Formula; Space group; Case; Method; Remark; Result; measured
rhombohedral AlAuF6; R-3; -; r²SCAN+D3(BJ)-ATM; doubtful: a missing or small moment may come from starting with too little spin, or none; density of states within about 0.2 eV of the Fermi level 1.282 states/eV per atom; -
tetragonal IrO2; P4_2/mnm; +1% uniaxial strain along [110]; HSE06; -; density of states within about 0.2 eV of the Fermi level 0.388 states/eV per atom; -
Pt2Mo-type MoNi2; -; -4.5% biaxial strain in the (001) plane, other dimensions held; HSE06; -; "density of states within about 0.2 eV of the Fermi level 0.396 states/eV per atom; mean Fermi velocity 6.244 10⁵ m/s; energy relative to the unstrained cell 104.6 meV/atom; mean in-plane stress, positive in tension -34.90 GPa"; -
rhombohedral ordered Si0.5Sn0.5; R-3m; -; PBEsol; -; "density of states within about 0.2 eV of the Fermi level 0.263 states/eV per atom; mean Fermi velocity 4.712 10⁵ m/s"; -
orthorhombic As2BaNi; Cmcm; -; r2SCAN; -; density of states within about 0.2 eV of the Fermi level 0.386 states/eV per atom; -
YPd3P; I4mm; -; HSE06; -; "density of states within about 0.2 eV of the Fermi level 0.468 states/eV per atom; shear modulus (Hill average) 39.46 GPa; Young's modulus (Hill average) 108.0 GPa; elastic constant C11 158.5 GPa; elastic constant C12 124.8 GPa; elastic constant C13 115.4 GPa"; -
monoclinic InNi5; C2/m; -; mBEEF; -; "density of states within about 0.2 eV of the Fermi level 0.668 states/eV per atom; spin polarisation near the Fermi level -44.20 %; largest spin moment on one atom 0.629 μB"; -
B2 CoFe; -; -3% biaxial strain in the (111) plane, other dimensions held; r2SCAN; -; "density of states within about 0.2 eV of the Fermi level 0.404 states/eV per atom; mean Fermi velocity 5.935 10⁵ m/s; spin polarisation near the Fermi level -36.77 %; largest spin moment on one atom 3.024 μB; energy relative to the unstrained cell 35.20 meV/atom; mean in-plane stress, positive in tension -17.64 GPa"; unstrained CoFe (Pm-3m): ordered moment = 2.8 μB (for Fe, ordered alloy, approximate, neutron diffraction and magnetization)
cubic AuCu4Er; F-43m; -1.2% biaxial strain in the (001) plane; rMS-RPBEl; doubtful: the run may have ended in a false, metastable or unconverged electronic or spin state; "density of states within about 0.2 eV of the Fermi level 1.249 states/eV per atom; spin polarisation near the Fermi level -54.15 %; largest spin moment on one atom 2.614 μB"; -
orthorhombic Pd2Ta; Immm; -; vdW-DF-cx; -; "density of states within about 0.2 eV of the Fermi level 0.584 states/eV per atom; mean Fermi velocity 5.284 10⁵ m/s"; -
orthorhombic PtW; Pmma; -; HISS+SOC; -; "density of states within about 0.2 eV of the Fermi level 0.322 states/eV per atom; mean Fermi velocity 6.541 10⁵ m/s"; -
BaLaPt2Bi2; P-3m1; on the lattice of BaLaNi2Bi2; optPBE-vdW; -; density of states within about 0.2 eV of the Fermi level 0.394 states/eV per atom; -
MgAg2Sn; P4/mmm; -; PBEsol; -; "density of states within about 0.2 eV of the Fermi level 0.313 states/eV per atom; shear modulus (Hill average) 23.39 GPa; Young's modulus (Hill average) 63.94 GPa; elastic constant C11 115.1 GPa; elastic constant C12 55.16 GPa; elastic constant C13 67.35 GPa"; -
monoclinic Ge2Ru; C2/m; -1% uniaxial strain along [100]; r²SCAN+rVV10; -; "density of states within about 0.2 eV of the Fermi level 0.199 states/eV per atom; energy relative to the unstrained cell 1.533 meV/atom; uniaxial stress, positive in tension -3.152 GPa"; -
hexagonal PtZn3; P6_3/mmc; -; r2SCAN; -; density of states within about 0.2 eV of the Fermi level 0.284 states/eV per atom; -
hexagonal Cu2TaW; P-6m2; on the lattice of TiTaCu2; PBEsol; -; "density of states within about 0.2 eV of the Fermi level 0.693 states/eV per atom; mean Fermi velocity 4.508 10⁵ m/s; Drude plasma energy (mean over directions) 5.735 eV; Drude plasma energy (in the basal plane) 6.253 eV; Drude plasma energy (along c) 4.525 eV; resistivity times mean free path, ρλ (mean over directions) 7.935 10⁻¹⁶ Ω m²"; -
trigonal AlGe2InSr; P3m1; -; r2SCAN; -; density of states within about 0.2 eV of the Fermi level 0.073 states/eV per atom; -
HfNiP; P-6m2; -; r2SCAN; -; "density of states within about 0.2 eV of the Fermi level 0.520 states/eV per atom; mean Fermi velocity 4.398 10⁵ m/s; Drude plasma energy (mean over directions) 4.662 eV; Drude plasma energy (in the basal plane) 4.568 eV; Drude plasma energy (along c) 4.845 eV; resistivity times mean free path, ρλ (mean over directions) 11.22 10⁻¹⁶ Ω m²"; -
HfAuCu4; F-43m; -; LDA; -; density of states within about 0.2 eV of the Fermi level 0.522 states/eV per atom; -
orthorhombic MoN2RuTi2; Imm2; -; HISS; -; density of states within about 0.2 eV of the Fermi level 0.226 states/eV per atom; -
cubic NiPdSb; F-43m; -; MS2; -; "density of states within about 0.2 eV of the Fermi level 0.615 states/eV per atom; mean Fermi velocity 7.048 10⁵ m/s"; -
RhIn2; P4/mmm; on the lattice of CoIn2; AM05; -; "density of states within about 0.2 eV of the Fermi level 0.430 states/eV per atom; mean Fermi velocity 8.104 10⁵ m/s"; -
1T-NbSe2; -; +3.6% shear strain between [11-20] and [0001]; r²SCAN+D3(BJ); -; "density of states within about 0.2 eV of the Fermi level 0.599 states/eV per atom; mean Fermi velocity 4.554 10⁵ m/s; energy relative to the unstrained cell 1.613 meV/atom; shear stress 0.616 GPa"; -
cubic Hf2RhRu; Fm-3m; on the lattice of Ti2RuRh; SG4; -; "density of states within about 0.2 eV of the Fermi level 0.610 states/eV per atom; mean Fermi velocity 4.845 10⁵ m/s"; -